{"formula": "Cu2NiAlS4", "sg": "I-4", "xc": "r²SCAN", "shear modulus [GPa]": 34, "Young's modulus [GPa]": 91}
{"formula": "ScSbSe3", "sg": "C2/c", "xc": "r2SCAN+rVV10", "density [g/cm³]": 4.89, "energy above competing phases [meV/atom]": 19, "cohesive energy [eV/atom]": 4.14}
{"formula": "Sr2InRuO6", "sg": "P2_1/c", "case": "element: O, face: (1 1 -2)", "xc": "r²SCAN", "energy of a vacancy of O in a face [eV]": 2.55}
{"formula": "La8GaTa6TcO32", "sg": "P1", "xc": "r2SCANh", "volume [Å³/atom]": 13.5}